Task: estimate the PET-OMat-S (machine-learned potential) result for CoInRuSc (#216).
Answer: shear modulus (Hill average) 58.92 GPa, Young's modulus (Hill average) 154.5 GPa, elastic constant C11 204.7 GPa, elastic constant C12 102.6 GPa, elastic constant C44 64.83 GPa and Poisson's ratio (Hill average) 0.311

Task: estimate the PET-OMAD-S (machine-learned potential) result for Rh2RuSc3 (#164).
Answer: shear modulus (Hill average) 64.74 GPa, Young's modulus (Hill average) 168.4 GPa, highest zone-centre vibration of the computed cell 256.3 cm⁻¹, energy of mixing from ScRh and ScRu in the Pm-3m structure -34.26 meV/atom, Poisson's ratio (Hill average) 0.301 and longitudinal speed of sound in a polycrystal 5.454 km/s

Q: What does PET-MAD-S 1.6 (machine-learned potential) give for Nb2TaV2 (#63)?
A: The shear modulus (Hill average) is 25.75 GPa, the Young's modulus (Hill average) is 72.82 GPa, the highest zone-centre vibration of the computed cell is 228.2 cm⁻¹, the energy of mixing from Ta3V2 and Nb3V2 in the I4/mmm structure is 2.629 meV/atom, the Poisson's ratio (Hill average) is 0.414 and the longitudinal speed of sound in a polycrystal is 4.298 km/s.

Q: What does GFN1-xTB (tight binding) give for BrCl2Cu2HgI (#1)?
A: The shear modulus (Hill average) is 8.34 GPa, the Young's modulus (Hill average) is 21.68 GPa, the highest zone-centre vibration of the computed cell is 243.6 cm⁻¹, the energy of mixing from Cu2HgBr3I and Cu2HgCl3I in the P1 structure is 0.153 meV/atom, the Poisson's ratio (Hill average) is 0.300 and the longitudinal speed of sound in a polycrystal is 2.397 km/s.

Q: What does PET-OMat-S (machine-learned potential) give for Au4GePd4 (#139)?
A: The shear modulus (Hill average) is 28.51 GPa, the Young's modulus (Hill average) is 79.90 GPa, the elastic constant C11 is 216.4 GPa, the elastic constant C12 is 95.10 GPa, the elastic constant C13 is 111.4 GPa and the elastic constant C33 is 157.5 GPa.

Task: estimate the PET-MAD-S 1.6 (machine-learned potential) result for LiGaSe2 (lithium gallium selenide) (#115).
Answer: shear modulus (Hill average) 20.22 GPa, Young's modulus (Hill average) 51.95 GPa, elastic constant C11 90.10 GPa, elastic constant C12 10.02 GPa, elastic constant C13 26.65 GPa and elastic constant C33 57.53 GPa

Q: What does PBEsol give for Be2Bi3PSi2 (#5)?
A: The shear modulus (Hill average) is 37.59 GPa, the Young's modulus (Hill average) is 93.36 GPa, the Poisson's ratio (Hill average) is 0.242, the longitudinal speed of sound in a polycrystal is 4.152 km/s and the transverse speed of sound in a polycrystal is 2.423 km/s.

Q: What does r2SCAN give for chalcopyrite magnesium silicon phosphide?
A: The shear modulus (Hill average) is 38.43 GPa, the Young's modulus (Hill average) is 99.38 GPa, the elastic constant C11 is 130.7 GPa, the elastic constant C12 is 54.83 GPa, the elastic constant C13 is 66.87 GPa and the elastic constant C33 is 90.00 GPa.

Task: estimate the MACE-MPA-0 (machine-learned potential) result for Ti2N (Cmcm).
Answer: shear modulus (Hill average) 85.18 GPa, Young's modulus (Hill average) 220.3 GPa, Poisson's ratio (Hill average) 0.293, longitudinal speed of sound in a polycrystal 7.694 km/s, transverse speed of sound in a polycrystal 4.162 km/s and elastic Debye temperature 598.2 K

Q: What does PBEsol give for Ag3S2SbSeTe (#1)?
A: The shear modulus (Hill average) is 10.76 GPa, the Young's modulus (Hill average) is 28.52 GPa, the highest zone-centre vibration of the computed cell is 315.1 cm⁻¹, the energy of mixing from Ag3SbS2Se2 and Ag3SbS2Te2 in the C2 structure is 2.735 meV/atom, the Poisson's ratio (Hill average) is 0.325 and the longitudinal speed of sound in a polycrystal is 2.678 km/s.

Task: estimate the HSE06 result for Y3Ru2Au (P4/mmm).
Answer: shear modulus (Hill average) 45.91 GPa, Young's modulus (Hill average) 120.5 GPa, elastic constant C11 195.2 GPa, elastic constant C12 47.12 GPa, elastic constant C13 86.19 GPa and elastic constant C33 138.4 GPa

Q: What does PET-MAD-S 1.6 (machine-learned potential) give for BiLi3S4 (#121)?
A: The shear modulus (Hill average) is 13.01 GPa, the Young's modulus (Hill average) is 34.13 GPa, the elastic constant C11 is 38.00 GPa, the elastic constant C12 is 25.65 GPa, the elastic constant C13 is 25.83 GPa and the elastic constant C33 is 41.88 GPa.

Q: What does PBEsol give for Y2ScCu2AgO6 (C2)?
A: The shear modulus (Hill average) is 36.99 GPa, the Young's modulus (Hill average) is 101.3 GPa, the highest zone-centre vibration of the computed cell is 657.9 cm⁻¹, the energy of mixing from Y2ScCu3O6 and Y2ScAg3O6 in the C2/m structure is 12.97 meV/atom, the Poisson's ratio (Hill average) is 0.369 and the longitudinal speed of sound in a polycrystal is 5.825 km/s.

Task: estimate the r2SCAN result for In2Ga5Sb7 (R3m).
Answer: shear modulus (Hill average) 28.93 GPa, Young's modulus (Hill average) 72.53 GPa, elastic constant C11 90.87 GPa, elastic constant C12 29.66 GPa, elastic constant C13 25.06 GPa and elastic constant C33 100.5 GPa

Task: estimate the MACE-MPA-0 (machine-learned potential) result for AgAuNi4Pd2Sn4 (#71).
Answer: shear modulus (Hill average) 38.06 GPa, Young's modulus (Hill average) 100.8 GPa, highest zone-centre vibration of the computed cell 213.8 cm⁻¹, energy of mixing from PdNi2AgSn2 and PdNi2AuSn2 in the Cmmm structure 0.239 meV/atom, Poisson's ratio (Hill average) 0.324 and longitudinal speed of sound in a polycrystal 3.975 km/s

Q: What does PBEsol give for Au2CaP2Sr (#164)?
A: The shear modulus (Hill average) is 42.66 GPa, the Young's modulus (Hill average) is 107.8 GPa, the elastic constant C11 is 179.7 GPa, the elastic constant C12 is 74.68 GPa, the elastic constant C13 is 33.94 GPa and the elastic constant C33 is 92.45 GPa.

Q: What does PET-MAD-S 1.6 (machine-learned potential) give for CuHfTa (#107)?
A: The shear modulus (Hill average) is 33.01 GPa, the Young's modulus (Hill average) is 91.95 GPa, the elastic constant C11 is 186.8 GPa, the elastic constant C12 is 100.9 GPa, the elastic constant C13 is 139.2 GPa and the elastic constant C33 is 151.0 GPa.

Task: estimate the PBEsol result for CdLi2S3SeSn (#8).
Answer: shear modulus (Hill average) 15.20 GPa, Young's modulus (Hill average) 40.34 GPa, Poisson's ratio (Hill average) 0.327, longitudinal speed of sound in a polycrystal 3.950 km/s and transverse speed of sound in a polycrystal 2.001 km/s

Task: estimate the PET-MAD-S 1.6 (machine-learned potential) result for InSc2Se (#166).
Answer: shear modulus (Hill average) 38.05 GPa, Young's modulus (Hill average) 97.31 GPa, elastic constant C11 118.4 GPa, elastic constant C12 43.76 GPa, elastic constant C13 53.48 GPa and elastic constant C33 122.3 GPa

Task: estimate the PET-MAD-S 1.6 (machine-learned potential) result for Ca2Cl3F (#31).
Answer: shear modulus (Hill average) 18.73 GPa, Young's modulus (Hill average) 46.63 GPa, highest zone-centre vibration of the computed cell 349.9 cm⁻¹, Poisson's ratio (Hill average) 0.244, longitudinal speed of sound in a polycrystal 4.564 km/s and transverse speed of sound in a polycrystal 2.654 km/s

Q: What does SevenNet-0 (machine-learned potential) give for AlHfNbO6 (P-31c)?
A: The shear modulus (Hill average) is 82.57 GPa, the Young's modulus (Hill average) is 215.2 GPa, the elastic constant C11 is 349.9 GPa, the elastic constant C12 is 155.4 GPa, the elastic constant C13 is 119.1 GPa and the elastic constant C33 is 216.2 GPa.

Q: What does PBEsol give for CHfN2Nb2 (#71) (remark: doubtful: two programs disagree under PBEsol)?
A: The shear modulus (Hill average) is 145.4 GPa and the Young's modulus (Hill average) is 375.0 GPa.

Q: What does PBEsol give for F6K2MgZn (#225)?
A: The shear modulus (Hill average) is 40.70 GPa, the Young's modulus (Hill average) is 103.7 GPa, the highest zone-centre vibration of the computed cell is 516.3 cm⁻¹, the energy of mixing from KZnF3 and KMgF3 in the Pm-3m structure is 1.518 meV/atom, the Poisson's ratio (Hill average) is 0.274 and the longitudinal speed of sound in a polycrystal is 6.021 km/s.

Q: What does PBEsol give for K2WO4 (potassium tungstate) (#121)?
A: The shear modulus (Hill average) is 4.02 GPa, the Young's modulus (Hill average) is 11.26 GPa, the elastic constant C11 is 28.79 GPa, the elastic constant C12 is 17.20 GPa and the elastic constant C13 is 15.82 GPa.

Q: What does PET-OMAD-S (machine-learned potential) give for Au6Nb2Pb3Ta (#65)?
A: The shear modulus (Hill average) is 25.90 GPa, the Young's modulus (Hill average) is 72.07 GPa, the Poisson's ratio (Hill average) is 0.391, the longitudinal speed of sound in a polycrystal is 3.088 km/s, the transverse speed of sound in a polycrystal is 1.306 km/s and the elastic Debye temperature is 162.6 K.

Q: What does PET-MAD-S 1.6 (machine-learned potential) give for Ag2GeMgSeTe3 (#8)?
A: The shear modulus (Hill average) is 14.15 GPa, the Young's modulus (Hill average) is 38.32 GPa, the Poisson's ratio (Hill average) is 0.354, the longitudinal speed of sound in a polycrystal is 3.440 km/s, the transverse speed of sound in a polycrystal is 1.633 km/s and the elastic Debye temperature is 175.4 K.

Task: estimate the PBEsol result for Ge4SeTe3 (P4/mmm).
Answer: shear modulus (Hill average) 41.13 GPa, Young's modulus (Hill average) 99.47 GPa, elastic constant C11 108.5 GPa, elastic constant C12 60.13 GPa, elastic constant C13 2.70 GPa and elastic constant C33 164.8 GPa

Q: What does PET-OMat-S (machine-learned potential) give for TiIrZnAl (F-43m)?
A: The shear modulus (Hill average) is 47.33 GPa, the Young's modulus (Hill average) is 129.7 GPa, the elastic constant C11 is 183.1 GPa, the elastic constant C12 is 157.7 GPa, the elastic constant C44 is 104.7 GPa and the Poisson's ratio (Hill average) is 0.370.

Task: estimate the PET-OMAD-S (machine-learned potential) result for MoNbZr (#156).
Answer: shear modulus (Hill average) 43.53 GPa, Young's modulus (Hill average) 118.7 GPa, elastic constant C11 204.1 GPa, elastic constant C12 137.7 GPa, elastic constant C13 114.9 GPa and elastic constant C33 176.2 GPa

Q: What does PET-OMat-S (machine-learned potential) give for Hf3MoC2Si2 (P3m1)?
A: The shear modulus (Hill average) is 105.0 GPa, the Young's modulus (Hill average) is 262.7 GPa, the elastic constant C11 is 279.6 GPa, the elastic constant C12 is 103.3 GPa, the elastic constant C13 is 127.6 GPa and the elastic constant C33 is 317.4 GPa.

Task: estimate the PBEsol result for Al2In2PAsSb2 (Cm).
Answer: shear modulus (Hill average) 27.93 GPa, Young's modulus (Hill average) 71.83 GPa, highest zone-centre vibration of the computed cell 347.9 cm⁻¹, energy of mixing from In4PAsSb2 and Al4PAsSb2 in the Cm structure 9.621 meV/atom, Poisson's ratio (Hill average) 0.286 and Vickers hardness (empirical estimate) 4.218 GPa

Q: What does PET-MAD-S 1.6 (machine-learned potential) give for Ag3ScY (#63)?
A: The shear modulus (Hill average) is 25.71 GPa, the Young's modulus (Hill average) is 69.08 GPa, the highest zone-centre vibration of the computed cell is 188.6 cm⁻¹, the energy of mixing from Sc2Ag3 and Y2Ag3 in the I4/mmm structure is 13.05 meV/atom, the Poisson's ratio (Hill average) is 0.343 and the longitudinal speed of sound in a polycrystal is 3.848 km/s.